Simulation summary

[RPBE] substitutional Ti on Ir sites at the IrAl(110)/O-terminated α-quartz SiO2(0001) coincidence interface, interfacial solute density of one atom per 1.27 nm², 10:6 surface cells in coincidence at 0°, SiO2 side strained by 1.4% and -0.6% (remark: not checked against measurements; an idealized interface, with no sites tried inside the SiO2; the partner has distorted): minimum segregation energy over all sites, relative to a substitutional site in bulk IrAl (negative if bound) = -4.25 eV